Calculated properties

r²SCAN on r²SCAN+rVV10 geometries run on amorphous Al2O3 with 7.2 OH per nm², surface Al atom (bonded to 4 O, and to O of the adsorbate; 1.8 Å below the adsorbate-free surface's top heavy atom) beside reacted CF3COOH (split into C2F3O2 (on Al) and H (on O)), coverage 0.90 per nm² (remark: one small patch, and a learned potential made the glass; the surface is metastable, as it has a lower form; other products may be lower) finished: Bader charge of Al (ground state) = 2.52 e, Bader charge of Al (with the core hole, counting its charge) = 2.98 e